Calculated properties

SiO2 with ATO topology at 341 K and 6 bar was studied in PBE-D3(BJ), where its framework energy above the quartz analogue equals 8.5 kJ/mol per T.